Simulation summary

trigonal AgBa₆Pd(101̄1) surface (space group P3̄1c), top layer Ba, then Ba and Ag and, on the other side, top layer Ba, then Ba and Ba / r²SCAN / mean surface energy: 0.40 J/m² / mean tensile surface stress averaged over directions: 0.1 N/m
orthorhombic Co₂InTb(101) surface (space group Pmma), top layer Tb, then Co and, on the other side, top layer Co, then In / r²SCAN / mean surface energy: 1.49 J/m² / mean tensile surface stress averaged over directions: 1.8 N/m
tetragonal V₈Zn(110) surface (space group I4/mmm), top layer 3 V, then 3 V and, on the other side, top layer V₂Zn, then 3 V / r²SCAN / mean surface energy: 2.25 J/m² / mean tensile surface stress averaged over directions: 0.4 N/m
orthorhombic AlCuSTe(101) surface (space group I2₁2₁2₁), top layer Te, then Al and, on the other side, top layer Cu, then S / r²SCAN / mean surface energy: 0.42 J/m² / mean tensile surface stress averaged over directions: -0.2 N/m
orthorhombic B₆Dy₂Ni₃(010) surface (space group Cmmm), top layer Dy, then Dy and, on the other side, top layer 2 B, then Ni₃B₂ / r²SCAN / mean surface energy: 2.58 J/m² / mean tensile surface stress averaged over directions: -1.6 N/m
trigonal aluminum orthoarsenate(101̄1) surface (space group P3₁21), top layer half a layer of Al, then AlO / r²SCAN / mean surface energy: 1.08 J/m² / filled surface states above valence top: 1.48 eV / empty surface states below conduction bottom: 0.17 eV / mean tensile surface stress averaged over directions: 0.7 N/m
Zr3GaC (space group Cmcm), (010) surface, ending in 2 Zr over Zr and, on the other side, ending in 2 Ga over 2 Zr / r²SCAN / mean surface energy: 2.01 J/m² / mean tensile surface stress averaged over directions: 1.0 N/m
rhombohedral ordered Hg₀.₅Cd₀.₅Te₀.₅Se₀.₅(0001) surface (space group R3m), top layer half a layer of Hg, then Se and, on the other side, top layer half a layer of Hg, then Te / r2SCAN+rVV10 / mean surface energy: 0.70 J/m² / mean tensile surface stress averaged over directions: 1.2 N/m
tetragonal BCuS₂(103) surface (space group I4̄2d), top layer Cu, then S and, on the other side, top layer S, then B / r²SCAN / mean surface energy: 0.59 J/m² / empty surface states below conduction bottom: 0.42 eV / mean tensile surface stress averaged over directions: 0.7 N/m
perovskite AlNTi₃(111) surface, top layer N, then Ti₃Al and, on the other side, top layer Ti₃Al, then N / r²SCAN / mean surface energy: 2.25 J/m² / mean tensile surface stress averaged over directions: 1.1 N/m
MnIr5Al4 (space group P4/mmm), (100) surface, ending in Mn0.5Al2.5 (out of MnAl4) over 5 Ir and, on the other side, ending in Mn0.5Al1.5 (out of MnAl4) over 5 Ir / r²SCAN / mean surface energy: 2.97 J/m² / mean tensile surface stress averaged over directions: 2.7 N/m
zinc-blende GeSi (space group F-43m), (100) surface, ending in Si over Ge and, on the other side, ending in Ge over Si / r²SCAN / mean surface energy: 1.32 J/m² / empty surface states below conduction bottom: 0.64 eV / mean tensile surface stress averaged over directions: 0.4 N/m
hexagonal LaZn₅(0001) surface (space group P6/mmm), top layer LaZn₂, then 3 Zn and, on the other side, top layer 3 Zn, then LaZn₂ / r²SCAN / mean surface energy: 1.21 J/m² / mean tensile surface stress averaged over directions: 2.2 N/m
tetragonal ordered CuGa₀.₅Al₀.₅Te₂(001) surface (space group I4̄), top layer Cu (out of CuGa), then 2 Te and, on the other side, top layer Ga (out of CuGa), then 2 Te / r2SCAN+rVV10 / mean surface energy: 0.71 J/m² / mean tensile surface stress averaged over directions: 0.7 N/m
orthorhombic N₄Y₃Zr(010) surface (space group Cmmm), top layer YZrN₂, then N and, on the other side, top layer N, then 2 Y / r²SCAN / mean surface energy: 1.25 J/m² / mean tensile surface stress averaged over directions: 2.5 N/m
cubic NScZr₃(111) surface (space group Pm3̄m), top layer N, then ScZr₃ and, on the other side, top layer ScZr₃, then N / r²SCAN / mean surface energy: 1.74 J/m² / mean tensile surface stress averaged over directions: -1.8 N/m
tetragonal AgCIrY₂(100) surface (space group P4/mmm), top layer YIrC, then YAg and, on the other side, top layer YAg, then YIrC / r²SCAN / mean surface energy: 1.18 J/m² / mean tensile surface stress averaged over directions: 1.9 N/m
tetragonal BaNiSn₃(101) surface (space group I4mm), top layer half a layer of Ba, then Sn and Ni and, on the other side, top layer half a layer of Ba, then Sn and Sn / r²SCAN / mean surface energy: 0.72 J/m² / mean tensile surface stress averaged over directions: 1.4 N/m
tetragonal BiCa₄OSb(101) surface (space group I4mm), top layer Ca, then Sb and, on the other side, top layer CaO, then Ca / r2SCAN+rVV10 / mean surface energy: 0.91 J/m² / mean tensile surface stress averaged over directions: 0.0 N/m
SnGeTe2 (space group R3m), (10-14) surface, ending in Ge over Te and, on the other side, ending in Sn over Te / r2SCAN+rVV10 / mean surface energy: 0.47 J/m² / mean tensile surface stress averaged over directions: 0.4 N/m
monoclinic AsMgPSi(110) surface (space group Cc), top layer half a layer of As, then Mg / r²SCAN / mean surface energy: 0.89 J/m² / mean tensile surface stress averaged over directions: 1.3 N/m
orthorhombic LaSn₂(110) surface (space group Cmmm), top layer Sn, then La and, on the other side, top layer Sn, then Sn and La / r²SCAN / mean surface energy: 0.81 J/m² / mean tensile surface stress averaged over directions: 1.2 N/m
hexagonal C₃Fe₇(0001) surface, top layer 4 Fe, then 3 Fe and, on the other side, top layer 3 C, then 3 Fe / r²SCAN / mean surface energy: 2.16 J/m² / mean tensile surface stress averaged over directions: -1.1 N/m
CNb₂S MAX phase(101̄1) surface, top layer Nb, then C and, on the other side, top layer S, then Nb and C / r²SCAN / mean surface energy: 1.65 J/m² / mean tensile surface stress averaged over directions: 2.8 N/m